DFT results

trigonal V₆C₂N in P3̄1m; r²SCAN; net magnetic moment 0.00 μB per atom
NaHg7 in Fm-3m, (110) surface; r²SCAN; surface energy 0.28 J/m²
orthorhombic YTiSbO₆ in Pna2₁; HSE06; volume 11.6 Å³ per atom
orthorhombic Y₅As₄S in Immm; r2SCAN with the coupling to phonons; Sommerfeld coefficient γ in r2SCAN, with any correction for spin-orbit coupling 4.97 mJ/(mol K²)
monoclinic Cu₃Au₇ in C2/m; r²SCAN; formation energy -0.02 eV per atom
Hf3SnO8 in P1, gap: G0W0; G0W0 from r2SCAN; computed least direct gap by G0W0, before the exciton 5.84 eV
monoclinic HfZr₂O in C2/c; r²SCAN; computed band gap 0.00 eV
tetragonal Ta₃Mn₂ in P4/mmm; r2SCAN+DMFT at 600 K with a fixed double counting, paramagnetic, with an assumed rate for phonons (remark: with mostly assumed scattering); resistivity at 600 K by DMFT 34 μΩ cm; paramagnet's Seebeck coefficient at 600 K by DMFT 9 μV/K
hexagonal Ba₃MoN₃ in P6₃/m; r²SCAN; free path beyond which half of the heat is carried at 300 K by the Boltzmann equation in r2SCAN 58.3 nm; share of the heat-carrying phonons' scattering that is by four-phonon collisions at 300 K by the Boltzmann equation in r2SCAN 8.5 %
BaAg2SiS4 in I222; r²SCAN; electronic permittivity by r2SCAN 5.62
Ruddlesden-Popper Ca₃Ti₂O₇; BSE on r2SCAN; linear dichroism of the O K edge 1.29 Mb; depth of the O K edge's first peak under the conduction band by the Bethe-Salpeter equation 0.5 eV
monoclinic Pr₂Er₃Se₆ in C2/m; phonons alone in r2SCAN, at 300 K; mean free path of electrons at 300 K in r2SCAN 6.0 nm